{"compound": "amorphous TiSi2O6", "system": "one H2O molecule, at one cell's bottleneck, in a ring of 4 Ti, 5 Si and 9 O atoms, centred 1.92 Å from the nearest atom of the undisturbed glass, closest contact H to O 2.21 Å", "method": "rev-vdW-DF2 on r²SCAN+rVV10 geometries", "remark": "not checked against measurements; a learned potential made the glass; a lower path may be missing", "barrier to permeation (highest point of the easiest path through the glass, relative to the free gas) [eV]": 0.07, "barrier to diffusion (highest point of the easiest path through the glass, relative to the lowest site) [eV]": 1.32}
{"compound": "Si-rich a-SiN:H with 13 at.% H (Si₅₂N₅₆H₁₆ model)", "system": "one Ar atom, at one cell's bottleneck, in a ring of 6 Si and 5 N atoms, centred 0.92 Å from the nearest atom of the undisturbed glass, closest contact Ar to N 2.52 Å", "method": "r²SCAN+rVV10", "remark": "not checked against measurements; the glass is a bond-switching model; bonds of the glass change", "barrier to permeation (highest point of the easiest path through the glass, relative to the free gas) [eV]": 5.78, "barrier to diffusion (highest point of the easiest path through the glass, relative to the lowest site) [eV]": 5.65, "zero-point correction to the barrier to permeation [eV]": 0.04}
{"compound": "GeSe₂ (amorphous)", "system": "one NH3 molecule, bottleneck geometry for a single cell: centre to nearest atom of the empty glass 2 Å, shortest guest–glass separation H···Se 2.40 Å", "method": "r²SCAN+rVV10", "remark": "not checked against measurements; a learned potential made the glass; a lower path may be missing; the top is approximate, as no saddle converged", "barrier to permeation (highest point of the easiest path through the glass, relative to the free gas) [eV]": 0.30, "zero-point correction to the barrier to permeation [eV]": 0.09}